DFT results

According to RPBE + transition-state theory with r²SCAN vibrations, TiSi (Pnma) (0.2 at.% excess Si) (remark: the same calculation in r2SCAN missed its lab check on diffusion in compounds; leaves out a mechanism that could be faster; a lower path may exist) has an Arrhenius activation energy of the a-axis net-transport diffusion coefficient (not the tracer one) of Ti at 300 °C of 3.39 eV, a log10 of the mass-transport (non-tracer) diffusion coefficient of Ti along the a axis in cm²/s at 100 °C of -49.4, a log10 of the mass-transport (non-tracer) diffusion coefficient of Ti along the a axis in cm²/s at 300 °C of -33.5 and a log10 of the mass-transport (non-tracer) diffusion coefficient of Ti along the a axis in cm²/s at 400 °C of -29.0.